Simulation summary

Al$_4$Ir$_3$La$_2$Pd in P-4m2 / r²SCAN / volume-specific absorption cross-section σ$_{abs}$/V of a small sphere in H₂O (400–700 nm): 16 μm²/μm³ / volume-specific absorption cross-section σ$_{abs}$/V of a small sphere in H₂O (700–1350 nm): 6.1 μm²/μm³
B$_2$BaO$_6$Sc in R-3 / r²SCAN / J$_s$: 0.089 T / spin polarization at the Fermi level: -100 %
C$_2$CaNi in Amm2 / r²SCAN / bulk modulus divided by modulus of rigidity: 1.51 / speed of sound (longitudinal): 7.44 km/s / transverse sound velocity: 4.42 km/s / average speed of sound: 4.89 km/s / θ$_{Debye}$: 628 K / minimum phonon thermal conductivity: 1.7 W/m-K
AlCa$_3$N$_3$ in P2$_1$/c / GW (G₀W₀@r2SCAN) / calculated lowest direct bandgap: 4.06 eV / quasiparticle weight at the valence band maximum: 0.75 / quasiparticle weight at the conduction band minimum: 0.81